Calculated properties

When P incorporated on the N sublattice (P_N) in hexagonal gallium nitride (most stable geometry for each charge state) is calculated with DD-r2SCAN (remark: not checked against measurements), the Ω_rel at q = 0 is 14.3 Å³, the rate of change of formation energy with (001) in-plane biaxial tensile strain at charge 0 is -272 meV/% and the strain coefficient of the formation energy for uniaxial stress along [100], tension positive, charge state q = 0 is -92 meV/%.
We ran r2SCAN+rVV10 on wurtzite GaN alloyed with Mg and Si at 8.33% and 8.33% of the cation sites, respectively ((0001) layer biaxially strained by -2%, one Ga40Mg4Si4N48 quasirandom cell, no configurational averaging) (remark: not checked against measurements) and found that its electromechanical coupling coefficient k_t² is 0.8 %.
We ran DFT (PBEsol) on S substituting for Si at the coincidence interface of Si-terminated CoSi2(111) with bcc Ta(110) (1.22 nm² of interface per solute atom, supercell with 5:8 surface cells, rotation angle 24.7°, in-plane strains in Ta of 0.5% and -1.5%) (remark: the same calculation in r2SCAN missed its lab check; an idealized interface, with no sites tried inside the Ta; the conductor would break within itself first) and found that its change in Griffith work of interfacial separation per solute atom (Rice-Wang, negative if embrittling), solute on the CoSi2 fracture surface is -0.93 eV.
We ran r2SCAN ΔSCF on r2SCAN+rVV10 geometries on a surface Ru atom (bonded to H, 6 Al and 4 Ru; level with the adsorbate-free surface's top heavy atom; one of 2 alike) beside reacted HI (split into I (on Ru) and H (on Ru)) on bare RuAl (110) substrate (adsorbed at a surface density of 1.00 × 10¹⁴ per cm²) (remark: its lab check passed, but had no case like this; its calibration, in a metal, may not carry over; other products may be lower) and found that its Ru 3d5/2 core-electron binding energy (CEBE) from EF on a scale anchored to one measured line is 278.61 eV.
We ran rev-vdW-DF2 on CCHCH(C)O adsorbed on Ir(211) and found that its Bader net charge Q_ads is -1.11 e, its ΔΦ_ads at an area of 1.09 nm² per adsorbate is -0.37 eV and its highest unscaled harmonic adsorbate frequency ω_max is 2999 cm-1.
When w-Al0.75Sc0.25N with 6.25% Zr and 2.08% compensating vacancies on the cation sublattice ((0001) layer biaxially strained by +2%, one Al32Sc12Zr3N48 quasirandom cell, no configurational averaging) is calculated with r2SCAN+rVV10 (remark: not checked against measurements), the a-axis lattice parameter is 3.341 Å and the lattice parameter c is 4.811 Å.
When an O atom (bonded to 1 In, 1 Ga and 1 Zn; 3.28 Å from the defect) at an O vacancy holding one H (charge +1; as H on metal; the missing O was bonded to 2 In, 1 Ga and 1 Zn; nearest metals In at 2.1 Å, Zn at 2.2 Å, Ga at 2.2 Å, In at 2.8 Å and Ga at 3.3 Å) in InGaZnO4 quenched into the amorphous state at 3 K ps⁻¹ is calculated with r2SCAN meta-GGA (remark: not checked against measurements; a learned potential made the glass; includes a lasting rearrangement of the glass; without the cell's charged background, about 0.2 eV higher per unit of positive charge; with the core hole its sign may differ), the O 1s binding energy shift in the initial-state approximation, relative to the O mean in the pristine film is -0.38 eV and the initial-state ΔBE(O 1s) vs. the same atom without the defect is -0.13 eV.
When gaseous CF (name: carbon monofluoride) is calculated with CCSD(T)//ωB97X-D3(BJ), the adiabatic ionisation energy is 9.06 eV and the adiabatic EA is 0.42 eV.
We ran r2SCAN+rVV10 on a free-standing (110) film of 10 cation layers cut from rock salt (Fm-3m) MgO (2×2 cell, with 1 NH3 taken up on each face per 50 Å² cell) (remark: not checked against measurements) and found that its longitudinal surface stress along the 5.92 Å edge of the surface cell (negative if compressive) is -3.57 N/m, its surface stress perpendicular to the 5.92 Å cell edge (tensile positive) is 2.20 N/m and its absolute off-diagonal component of the surface stress tensor, with one axis along the 5.92 Å cell edge is 0.13 N/m.
When RuH(PF2)2(PF3)* → RuH(PF2)(PF3)* + PF2* on Ru(0001) is calculated with r2SCAN+rVV10//rev-vdW-DF2 (remark: this method puts whole depositions too far uphill), the ΔEr (each adsorbed species calculated separately) is 0.19 eV.
When a vacancy of P in zinc-blende GaP (F-43m) (charge -2, spin 1/2, about C2 symmetry, nucleus: P with 4 Ga at 2.34 to 2.41 Å, 2.41 Å from the atom with the most spin, mean of 2 alike) is calculated with r2SCAN on HSE06 geometries (remark: this charge is never the stable one; the isotropic part lacks core polarization), the isotropic hfcc a(³¹P) is 85.9 MHz and the ³¹P anisotropic hyperfine coupling constant b (A∥ = a + 2b) is 10.2 MHz.
We ran r2SCAN meta-GGA on an In atom (bonded to 6 O; 3.87 Å from the defect) at interstitial H (charge -1; as H on metal; nearest metals Zn at 1.6 Å, In at 2.0 Å, Zn at 2.8 Å, Zn at 3.5 Å and Zn at 3.6 Å) in amorphous indium gallium zinc oxide with an atomic ratio of In:Ga:Zn = 2:1:2 (remark: such values missed their lab check, which had only other elements; a learned potential made the glass; usually not the lowest form at this charge) and found that its ¹¹⁵In C_Q is -124 MHz and its asymmetry ηQ of the quadrupole coupling tensor is 0.46.
We ran transition-state theory on rev-vdW-DF2//r2SCAN+rVV10 on the reaction RuO4 → RuO3* + O* on amorphous RuO2 film on Ru(0001) bearing 3.8 OH/nm² (model of the native oxide on Ru) (at a gas pressure of 10 Pa, in a 1.57 nm² simulation cell) (remark: this method missed its lab check on sticking probabilities; a structure isn't fully relaxed; includes a rearrangement of the surface; its electronic state is in doubt; one patch of a glass that a learned potential made; with estimated vibrations) and found that its log10 of the surface reaction rate constant relative to the adsorbed state, k in s⁻¹, T = 250 °C is 6.4.
When Si-terminated NiSi2(111) with an adlayer of SiF (simulation cell of 1.15 nm² in the surface plane) is calculated with optB88-vdW//rev-vdW-DF2 (remark: not checked against measurements; lies above a mixture of thinner and denser layers in rev-vdW-DF2), the average formation energy ΔE_form per adsorbed species at 2.6 adsorbates/nm², with gaseous HF, SiH4 and H2 as references is -1.35 eV.
We ran LC-ωPBE-D3(BJ)/SMD//B3LYP-D4 on aqueous Si-O scission with HF2⁻ as the etching species (Si(OSiH3)(OH)2-OH cluster for SiO2) (3 additional explicit H₂O, etchant at 1 mol L⁻¹, associative reaction path) (remark: this method missed its lab check; the change with temperature is unreliable) and found that its log10 of the Eyring rate constant per bond (s⁻¹) at 80 °C and 1 M etchant is 3.4.
When Ag segregated at the Σ5 (310)[001] symmetric tilt grain boundary in bcc Mo (most favorable segregation site, 1 solute per 0.78 nm²) is calculated with r2SCAN meta-GGA, the distance from the Ag solute to the nearest Mo atom is 2.66 Å, the Bader charge of the Ag solute is -0.56 e and the Voronoi cell volume of the Ag solute is 18.1 Å³.
When the gas-phase reaction dmbd → CH3C(CH2)C(CH2)CH2 + H (dmbd: 2,3-dimethylbutadiene) is calculated with a collision-limit estimate on CCSD(T)//PBE0-D3(BJ) with Lindemann falloff (remark: not checked against measurements), the log10 of the upper-bound rate coefficient in s⁻¹ (300 °C, 100 Pa N2 buffer gas) is -17.0.
When Cr5B3 (I4/mcm) (r²SCAN geometry) is calculated with DFT (PBEsol), the product of bulk resistivity and electron mean free path for current along a, with constant mean free path is 8.00 ×10⁻¹⁶ Ω m², the ρλ along the c axis at constant λ is 6.89 ×10⁻¹⁶ Ω m² and the ρ×λ figure of merit (constant mean free path, from the isotropic average of the conductivity tensor) is 7.59 ×10⁻¹⁶ Ω m².
When the gas-phase reaction SnH3Et → SnH2Et + H is calculated with ωB97M(2)//PBE0-D3(BJ), the bond dissociation energy at 298 K (as an enthalpy) is 319.6 kJ/mol.
When an isolated pair of neutral K and W atoms (lowest electronic state found, classical scattering by the repulsive part of the potential, K striking W at rest, by laboratory energy) is calculated with scalar-relativistic r2SCAN (remark: not checked against measurements), the stopping cross section due to elastic nuclear collisions at 121 eV is 151 eV Å², the stopping cross section due to elastic nuclear collisions at 364 eV is 278 eV Å², the stopping cross section due to elastic nuclear collisions at 1213 eV is 503 eV Å² and the stopping cross section due to elastic nuclear collisions at 3638 eV is 783 eV Å².
We ran DD-PBE0 + transition-state theory with r2SCAN prefactors on interstitial H in amorphous Ga-Zn oxide (Ga:Zn = 1:2) (mean over samples) (remark: a learned potential made the glass; the activation energy is too high, to judge by measurements) and found that its activation energy for defect diffusion (charge +1, 100–400 °C) is 1.37 eV.
We ran HSE06-D3//r2SCAN+rVV10 on trifluoroacetylacetone (enol) adsorbed on β-Si3N4(0001) with 6.0 NH2 and 6.0 NH per nm² (coverage 0.67 per nm², reacted: split into C5H4O2F3 (unbound) and H (on N), 1 O-H bond opened) (remark: not checked against measurements; other products may be lower) and found that its adsorption energy with surface reaction, referenced to the gas-phase molecule (exothermic negative) is -0.94 eV.
When the homogeneous gas-phase ligand metathesis MoCl4 + SiH3N(CH3)2 → Mo(N(CH3)2)Cl3 + SiH3Cl is calculated with CCSD(T)//ωB97X-D3(BJ) (remark: not checked against measurements), the ΔrH(298 K) is -38.9 kJ/mol.
We ran rev-vdW-DF2 on the band of the bend of OH bonded to Si (one mode per cell) at the reacting site before the step Hf-O-H* + SiCl4 → Hf-O-SiCl3* + HCl (earlier: HfCl4 binds at O-H and loses Cl as HCl, then H2O replaces the grafted group's Cl with OH, releasing HCl (three times)) on α-cristobalite SiO2(101) slab bearing 4.9 single silanols (≡Si-OH) per square nanometer of surface (lateral cell size 1.6 nm²) (remark: not checked against measurements) and found that its infrared intensity per cell for polarization perpendicular to the surface is 25 km/mol.